First-principles data

r2SCAN gives neutral V_Zr in Al₄Ni₅Zr in P4/mmm (40-atom cell) (remark: doubtful: the result may have an error that comes from the set-up or the analysis) an average outward relaxation of the first-neighbor shell around the defect of -0.018 Å.
HSE06 predicts that CaSi₂SrZn₂(112̄0) in P3̄m1 (8.4 Å film) (remark: doubtful: it includes the strain energy of another functional's geometry) has a surface formation energy of 1.04 J/m².
PET-OMAD-S+D3(BJ) (machine-learned potential) gives CaO₄Sb₂ in C2/m a volume of 15.2 A^3/atom.
PET-OMAD-S (machine-learned potential) gives AsPRh(010) in P2₁/c (11.8 Å film) a surface formation energy of 1.45 J/m².
PBEsol predicts that Fe₂Nb in Fd3̄m has an electronic DOS in a window of about ±0.4 eV centered on the Fermi energy of 1.338 states/eV per atom, a degree of spin polarisation around E_F of -4.14 % and a highest spin moment of any atom of 1.004 μB.
r2SCAN gives Sb_Sn in Ge₃Si₂Sn in Cc (1 in 6) a lattice parameter a of 7.021 Å, a b-axis length of 12.25 Å, a lattice parameter c of 6.962 Å, a ⟨d⟩ from the doped site to its 4 NNs of 2.673 Å and a relative change in volume per atom of 0.440 %.
rVV10 gives Si_O in AgCNO in Cmcm (12.5% Si) a cell spin magnetic moment of 2 μB and a highest spin moment of any atom of 0.160 μB.
vdW-DF3-opt2 predicts that Cu₅Si in P6̄2m (remark: doubtful: it includes the strain energy of another functional's geometry) has a formation energy of -0.05 eV/atom.